DFT results

| crystal | case | theory | remark | quadrupole coupling C_Q of ⁶⁷Zn [MHz] | field-gradient asymmetry η |
|---|---|---|---|---|---|
| a-InGaZnO4 at a low density of 5.53 g/cm³ | Zn atom (bonded to 4 O; 2.50 Å from the defect) at interstitial H (charge +1; as a hydroxyl; nearest metals Ga at 2.3 Å, Ga at 2.3 Å, Zn at 2.5 Å, In at 2.9 Å and In at 3.0 Å) | DFT (r2SCAN) | such values missed their lab check; a learned potential made the glass; includes a lasting rearrangement of the glass | 14.9 | 0.26 |